First-principles data

BaLaMnNbO₆ in P1, triclinic by r2SCAN (remark: not the ground state) → highest spin magnetic moment among all atomic sites 4.301 μ_B
TaMoSe3Te in Pmm2, neutral Mo vacancy (next to 4 Se and 2 Te), 24-atom cell, from the pure elements by r2SCAN (remark: doubtful: it includes the strain energy of another functional's geometry) → defect formation energy 2.7 eV
MgRu2Ge2 in I4/mmm, Ag substituting for Ru, 1 in 10 by r2SCAN+rVV10 → mean density of states in a window of roughly ±0.4 eV centred on EF 0.378 states/eV per atom
TaSnSe₂ in P6₃/mmc, hexagonal by r2SCAN-L (remark: doubtful) → mean density of states in a window of roughly ±0.4 eV centred on EF 0.419 states/eV per atom